Calculated properties

1. ScCoBC (space group Pmm2, orthorhombic), 1/1 SL: HISS calculated E_g 0.00 eV
2. ordered Sc3Hf0.5Zr0.5 (space group Pm, monoclinic), 1/1 SL: PET-OMAD-S (machine-learned potential) V/N 23.0 Å³ per atom
3. Ti2W2Co2CuAg (space group Pm, monoclinic), 1/1 SL: EAM (force field) (remark: doubtful: it relaxed to a cell whose proportions differ from the given one's by over 8%) V/N 15.1 Å³ per atom
4. Sr2Y2CuAgSeSTe4 (space group Amm2, orthorhombic), 1/1 SL: MACE-MPA-0 (machine-learned potential) elastic Debye temperature θ_D 220.0 K